Calculated properties

non-passivated (11-20) surface of 4H-SiC, C atom (bonded to 3 H and C) of intact adsorbed acetic acid, at a coverage of 0.93/nm² | r²SCAN+rVV10 (remark: at best metastable, as a reacted form is lower) | d_min(C–H) 1.09 Å | C-H bond length (max) 1.10 Å | C-C bond distance 1.51 Å | vertical offset Δz from the highest non-H atom of the pre-adsorption surface 2.2 Å
bare Ta(110), C atom (bonded to 3 H and Si; one of 5 alike) of intact adsorbed SiMe3(NHSiMe3), coverage 0.81 per nm² | r²SCAN+rVV10 | d_min(C–H) 1.09 Å | C-H bond length (max) 1.10 Å | d(C–Si) 1.87 Å | vertical offset Δz from the highest non-H atom of the pre-adsorption surface 5.0 Å